Simulation summary

[r2SCAN+rVV10//rev-vdW-DF2] bond scission of adsorbed CH3CH(CH3)NC(CH2)NCH(CH3)CH3 that gives CH3CH(CH3)NCCH2* and CH3CH(CH3)N* on the Si-terminated (111) surface of CoSi2 (remark: the same calculation in rev-vdW-DF2 missed its lab check): barrier height from the adsorbed reactant to the transition state = 0.94 eV
[r2SCAN] wurtzite GaN in P63mc, Al on Ga's site next to interstitial H, charge -1, Cs symmetry: bond length r(Al–H) in the defect centre = 1.760 Å, total spin magnetic moment = 0 Bohr magnetons
[TASK on r2SCAN geometries] O-site-doped ZnO (P63mc, [I]/([I]+[O]) = 2.78%, N_I = 1.2×10²¹ cm⁻³), periodically repeated neutral dopants, lattice constants fixed at the undoped r2SCAN values, no SOC (remark: the same calculation in HSE06 missed its lab check): Fermi level relative to the valence band maximum = 3.145 eV, increase in the optical gap ΔEg,opt = 1.219 eV, optical effective mass of the conduction electrons = 0.456 m0, Drude plasma frequency = 1.88 eV
[HSE06 on r2SCAN geometries] non-crystalline In–Ga–Zn oxide with [In]:[Ga]:[Zn] = 2:1:2, In atom (neighbours O at 2.08, 2.13, 2.14, 2.14 and 2.16 Å; nearest metal Ga at 3.12 Å; 4.3 Å from the defect) at an O vacancy (charge +1; the missing O was bonded to 1 In and 2 Ga; nearest metals Ga at 1.6 Å, Ga at 2.0 Å, In at 2.5 Å, Zn at 3.4 Å and Zn at 3.5 Å) (remark: not checked against measurements; a learned potential made the glass; the structure isn't a minimum in HSE06; it may ionize in a larger cell; this method's Ga and In couplings were 30 to 70% too small in two measured radicals; the isotropic part lacks core polarization; this form is never the stable one in HSE06): isotropic hyperfine parameter a for In-115 = 71.0 MHz, weakest principal hyperfine coupling to the indium-115 nucleus = 69.4 MHz, ¹¹⁵In hyperfine coupling tensor principal component (intermediate in magnitude) = 69.8 MHz, principal value of A(¹¹⁵In) with the largest magnitude = 73.8 MHz
[r2SCAN+rVV10//rev-vdW-DF2] elementary step chain-C6* → CCCC* + C2* on Mo3Si(110) (Si termination), chain-C6: a chain of bare carbon atoms (remark: the same calculation in rev-vdW-DF2 missed its lab check): barrier height from the adsorbed reactant to the transition state = 1.17 eV
[r2SCAN+rVV10] adsorbed Ir cluster of 3 atoms on alpha-cristobalite SiO2 (101) having 4.9 NH2 sites per nm², lowest-energy 3D or upright configuration (remark: may include a change of the surface itself; the surface is metastable, as it has a lower form): d_min(Ir-Ir) in the cluster = 2.35 Å, d_min(N_surf) = 2.16 Å, qB(cluster) = -0.22 e, net Hirshfeld spin moment of the cluster = 3.0 Bohr magnetons, adhesion energy relative to the free cluster frozen in its supported geometry (positive = bound) = 3.34 eV
[HSE06 on r2SCAN geometries] InGaZnO4 (amorphous, quench rate = 3 K/ps), O atom (bonded to 2 In and 2 Zn; 3.61 Å from the defect) at interstitial H (charge +1; as a hydroxyl; nearest metals Ga at 2.4 Å, In at 2.6 Å, Zn at 2.7 Å, Zn at 2.7 Å and Ga at 2.9 Å) (remark: such values missed their lab check; a learned potential made the glass): nuclear quadrupole coupling constant C_Q of ¹⁷O = -3.07 MHz
[r2SCAN-D4//ωB97X-D3(BJ)] the gas-phase ion-pair formation e⁻ + IrCp(CO)(PF3) → IrCp(PF3)⁻ + CO⁺ + e⁻ (remark: not checked against measurements): thermochemical reaction threshold ΔE(0 K) = 15.31 eV
[scalar-relativistic PBE0] isolated neutral Zr–In atom pair, b = 0 trajectory on the lowest electronic state found, as a function of relative translational energy (remark: not checked against measurements): internuclear separation at closest approach for E = 1 eV = 2.168 Å, internuclear separation at closest approach for E = 3 eV = 2.033 Å, internuclear separation at closest approach for E = 10 eV = 1.784 Å, internuclear separation at closest approach for E = 30 eV = 1.510 Å, internuclear separation at closest approach for E = 100 eV = 1.197 Å, internuclear separation at closest approach for E = 300 eV = 0.935 Å
[r2SCAN+rVV10] Si(001)-(2×1) with spectator H adatoms and a single Ga atom buried directly below the reaction site, reaction Cl* + H* → HCl(g) (recombinative desorption) at the two atoms of one dimer (Si-Cl and Si-H), periodic surface cell, 2.36 nm²: transition-state interatomic distance of the Cl–H bond made in the reaction = 1.45 Å, TS bond length of the Si–H bond that is cleaved = 2.03 Å, TS bond length of the Si–Cl bond that is cleaved = 2.47 Å, lower bound on the magnitude of the imaginary frequency at the transition state = 463 cm⁻¹
[RPBE] Ru→Al substitution (Ru in place of Al) at the Σ3 (112)[1-10] symmetric tilt GB in CsCl-structure RuAl, antisite atoms at a planar density of 1 per 0.87 nm² (remark: not checked against measurements): lowest segregation energy, referenced to a substitutional site in bulk RuAl (negative values favour segregation) = -1.08 eV
[r2SCAN-D4//ωB97X-D3(BJ)] the gas-phase dissociative ionization e⁻ + WF5(NH2) → WF4(NH2)⁺ + F + 2 e⁻ (remark: not checked against measurements): thermochemical reaction threshold ΔE(0 K) = 12.93 eV
[transition-state theory on optB88-vdW//r2SCAN+rVV10] Ru(0001) (clean surface), reaction [C2H5O]* + Hf(MeCp)2Me(OMe) → Me* + [C2H5O]Hf(MeCp)2(OMe) (Hf(MeCp)2Me(OMe) = methoxo(methyl)bis(methylcyclopentadienyl)hafnium) at a full inhibitor layer of ethanol (bound by EtOH → C2H5O* + ½ H2; 5.7 per nm²), less one molecule per cell,, 10 Pa gas pressure, 1.57 nm² cell (remark: not checked against measurements; an unconfirmed saddle; with estimated vibrations): log10 of the first-order rate constant for reaction of the adsorbed species, in s⁻¹, at 250 °C = -2.6
[r2SCAN+rVV10] Si(nPr)Cl3 adsorbed on bare Cu(111), coverage 1.14 per nm², intact (remark: at best metastable, as a reacted form is lower in r2SCAN+rVV10): length of the shortest adsorbate-to-surface Cl-Cu bond = 2.91 Å, largest change in Si-Cl bond length on adsorption = 0.017 Å
[rev-vdW-DF2] reaction Ti(N(CH3)2)3(NH2)(Cp)* → Ti(N(CH3)2)3Cp(NH)* + H* on N/Ti-terminated TiN(100) (remark: this method missed its lab check): barrier height from the adsorbed reactant to the transition state = 1.07 eV
[HSE06 + a hydrogenic model with r2SCAN's band mass] bixbyite diindium trioxide in Ia-3, cubic, In-site Ge (Ge_In), substitutional site 8a, coordination number 6 with O ligands, mean bond length at the site 2.18 Å (remark: the host's gap may be too narrow; this method missed its lab check): (+1/0) defect level above the top of the valence band = 2.58 eV, donor ionization energy (+1/0) = 0.03 eV
[LAK on r2SCAN geometries] amorphous In-Ga oxide (In:Ga = 1:2), O atom (bonded to 1 In and 3 Ga; 2.43 Å from the defect) at an O vacancy holding one H (charge -1; as H on metal; the missing O was bonded to 2 In and 2 Ga; nearest metals Ga at 1.9 Å, Ga at 2.4 Å, In at 2.5 Å, In at 2.6 Å and In at 2.7 Å) (remark: such values missed their lab check; a learned potential made the glass; metals trap two of the electrons, and in HSE06 such forms are almost never as stable as charge +1): nuclear quadrupole coupling constant C_Q of ¹⁷O = 2.59 MHz
[r2SCAN+rVV10] Mo(CO)6 adsorbed on H-terminated Si(100)-(2×1) with one H per dimer atom, molecular adsorption, coverage 0.85 nm⁻² (remark: not checked against measurements): energy of adsorption, negative when adsorption is favorable = -0.41 eV
[optB88-vdW//rev-vdW-DF2] decomposition of surface-bound SiH2CH3 to surface-bound SiHCH3 and hydrogen adatom on W(110) (remark: the same calculation in rev-vdW-DF2 missed its lab check): barrier height from the adsorbed reactant to the transition state = 0.05 eV
[r2SCAN+rVV10] AlOF in the amorphous phase, ligand transfer F* + SiCl4 → Cl* + SiFCl3, which hands Cl to a top Al atom (originally bonded to 4 F and 2 O), 1.39 nm^2 surface supercell (remark: one site of one small amorphous model; the starting site has a lower form): qTS(Al) of the reacting atom (Bader) = 2.61 e, qTS(F) of the reacting atom (Bader) = -0.93 e, qTS(Si) of the reacting atom (Bader) = 3.04 e, qTS(Cl) of the reacting atom (Bader) = -0.74 e
[ωB97M-V/SMD//B3LYP-D4] the aqueous reaction H2O2 + SiH(OH)(GeH3)2 → H2O + SiH(OH)(GeH3)(OGeH3), undissociated molecules at 1 mol/L in pure water, no explicit solvent (remark: checked against only a few measurements): Gibbs free energy of reaction at 25 °C = -455.6 kJ mol⁻¹, electronic reaction energy = -470.1 kJ mol⁻¹
[PBE0-D3(BJ)] gas-phase reaction BH → B + H: B-H internuclear distance to the outgoing ligand in the undissociated reactant = 1.234 Å, total Wiberg-Mayer bond index to the leaving ligand = 1.00, relaxed force constant of the dissociating bond = 301 N/m, atoms-in-molecules (AIM) charge on the leaving ligand in the reactant = -0.68 e, De to unrelaxed fragments = 340 kJ mol⁻¹
[PBE0-D3(BJ)//ωB97X-D3(BJ)] reactant complex of the gas-phase protolysis Ir(EtCp)(cod) + HI → Ir(cod)I + EtCpH, singlet; EtCpH: 1-ethylcyclopentadiene, cod: 1,5-cyclooctadiene (remark: not checked against measurements): ΔH_298 with respect to the isolated reactants = -31.6 kJ mol⁻¹
[r2SCAN+rVV10] (111)-cut slab of cubic ZrO2 (P-43m) with 5 cationic layers and vacuum on both sides, 4 H2O(ads) per side per cell, cell area 45 Å² (remark: not checked against measurements; the film left that phase as it relaxed, and what it became depends on the search; some molecules are loosely bound and turn easily; sensitive to the arrangement of H): cation Bader charge averaged over cation layer 1 (layer 1 at the face with the higher vacuum level) = 2.69 e, cation Bader charge averaged over cation layer 2 (layer 1 at the face with the higher vacuum level) = 2.69 e, cation Bader charge averaged over cation layer 3 (layer 1 at the face with the higher vacuum level) = 2.69 e, cation Bader charge averaged over cation layer 4 (layer 1 at the face with the higher vacuum level) = 2.69 e, cation Bader charge averaged over cation layer 5 (layer 1 at the face with the higher vacuum level) = 2.69 e